Within r2SCAN, CsKRb2Mg4P4 (I4mm) is found to have a unit-cell edge length a of 6.352 Å, a cell length c of 16.10 Å, a crystal density of 2.885 g/cm^3, a mean nearest-neighbour (NN) spacing of 2.918 Å, a shortest Rb–neighbor distance in the first coordination shell of 3.491 Å and a largest Rb–ligand distance in the first coordination shell of 4.492 Å.
Within r2SCAN, ordered Mg0.75Zn0.25O (No. 166) is found to have a unit-cell edge length a of 2.983 Å, a cell length c of 29.18 Å, a crystal density of 4.482 g/cm^3 and a mean nearest-neighbour (NN) spacing of 2.100 Å.
CdCu2GeSe3Te (No. 8) (-1% uniaxial strain along [010]) was studied in r2SCAN, where its unit-cell edge length a equals 8.327 Å, its b-axis lattice constant equals 8.214 Å, its cell length c equals 7.007 Å, its crystal density equals 5.772 g/cm^3, its mean nearest-neighbour (NN) spacing equals 2.461 Å and its shortest Se–neighbor distance in the first coordination shell equals 2.407 Å.
ordered Hg0.5Zn0.5Se0.75Te0.25 (No. 115) was studied in r2SCAN, where its unit-cell edge length a equals 4.239 Å, its cell length c equals 12.14 Å, its crystal density equals 6.824 g/cm^3 and its mean nearest-neighbour (NN) spacing equals 2.573 Å.